Q: What does rev-vdW-DF2 give for the reaction Cu(hfac)(vtms)(g) + 2 Al(CH3)3(g) + 2 H2(g) → CuAl(s) + Al(hfac)(CH3)2(g) + vtms(g) + 4 CH4(g) (hfac: hexafluoroacetylacetonate, vtms: vinyltrimethylsilane, SiC5H12) (remark: this method missed its lab check, putting depositions too far uphill)?
A: The reaction energy (electronic) is -5.08 eV, the Gibbs free energy change at 200 °C for gaseous reactants and products each at 1 bar is -5.03 eV, the Gibbs free energy change at 300 °C for gaseous reactants and products each at 1 bar is -5.09 eV and the Gibbs free energy change at 400 °C for gaseous reactants and products each at 1 bar is -5.14 eV.

Q: What does optB88-vdW//rev-vdW-DF2 give for cyclo[CH(CH2CH3)CH2CH2CH2CH2]* on Rh(100) (remark: the same calculation in rev-vdW-DF2 missed its lab check on binding energies)?
A: The ΔG of adsorption at 200 °C and a pressure of 10 Pa, harmonic adsorbate model is 0.18 eV, the ΔG of adsorption at 300 °C and a pressure of 10 Pa, harmonic adsorbate model is 0.44 eV and the ΔG of adsorption at 400 °C and a pressure of 10 Pa, harmonic adsorbate model is 0.69 eV.